- amorphous In-Zn oxide (In:Zn = 2:1), In atom (bonded to 5 O at 2.04 to 2.22 Å), defect-free, quenched sample 8: r²SCAN with semicore states (remark: such values missed their lab check, which had only other elements; a learned potential made the glass; the sign means little, as η is near 1) ¹¹⁵In NQCC (C_Q) 156 MHz
- clean Co(0001), C atom (bonded to 2 C and S, and to Co of the surface) of intact adsorbed PhSH, θ = 1.19 nm⁻²: RPBE ΔSCF on r²SCAN+rVV10 geometries (remark: its lab check passed, but had no case like this; at best metastable, as a reacted form is lower) C 1s binding energy (referenced to the Fermi level, calibrated to one measured line) 284.83 eV
- Si-doped InAlP2 (P-4m2, 3.12% of In sites substituted, 3.4×10²⁰ cm⁻³), ordered alloy supercell, periodic charge-neutral doping, pristine r2SCAN lattice constants, SOC not included: DFT-r2SCAN (remark: the same calculation in HSE06 missed its lab check; the sampled k-points may miss some valleys) Fermi level relative to the valence band maximum 2.023 eV, m*_e,opt 0.444 m0, bare free-carrier plasmon energy 1.03 eV
- monoclinic HfO2 (P21/c), Br on O's site, charge 0, spin 1/2, on the O site with 3 Hf at a mean 2.08 Å, about C1 symmetry, nucleus: Hf with 7 O at 2.04 to 2.28 Å, 3.05 Å from the atom with the most spin: DFT-HSE06 (remark: hardly checked against measurements for such a metal; the orbital term is left out, and may be large; the isotropic part lacks core polarization) Hf-177 isotropic HFCC -20.8 MHz, ¹⁷⁷Hf dipolar HFC A_dip (A∥ = A_iso + 2A_dip) 6.22 MHz
- adsorbate-free Si(001)-(2x1), band of the symmetric C-H stretch of CH3 bonded to Ge (one mode per cell) at the reacting site after the step GeH3CH3(g) → GeH2CH3* + H* (at the two atoms of one dimer (bare Si and bare Si)), A_cell = 2.4 nm²: r²SCAN+rVV10 (remark: the product may have lower forms) avg. bond length (stretching bonds) 1.091 Å, Cartesian interatomic force constant along the bond 30.8 eV/Å²
- the reaction SiH3SiH* → SiH3* + SiH* on Ni/Si-terminated NiSi(010) (axes b < a < c): RPBE//rev-vdW-DF2 (remark: not checked against measurements; a pose with a barely broken bond is lower) reaction energy at infinite separation of the adsorbed species -0.10 eV
- Si3H8* → SiH3SiHSiH3* + H* on F-precovered, Si-terminated tetragonal WSi2(112) (14.5 F/nm²), lateral cell area: 1.24 nm²: harmonic transition-state theory on rev-vdW-DF2 (remark: this method missed its lab check on clean surfaces' barriers; the surface itself rearranges; the layer rearranges into a lower form than its reference; the layer has a lower arrangement that the search missed; counts from the reactant's rearranged layer; the top may be too high, as its layer is in a higher form than the reactant's; may include a further rebuilding of the surface) log10 of the forward rate constant in s⁻¹ at 200 °C 4.6, log10 of the forward rate constant in s⁻¹ at 300 °C 5.9, log10 of the forward rate constant in s⁻¹ at 400 °C 6.7
- aluminum nitride, Ce substituting for Al, defect conc. 1E20/cm³, zero charge, 1 unpaired e⁻, directional avg.: HSE06 (partly with r²SCAN force constants) + T-matrix and Boltzmann transport (remark: the same calculation in r2SCAN missed its lab check; leaves out scattering by the defect's spin or reorientation) lattice thermal conductivity κ_L at 200 K 136 W/(m K), lattice thermal conductivity κ_L at 400 K 90.1 W/(m K), lattice thermal conductivity κ_L at 600 K 67.6 W/(m K)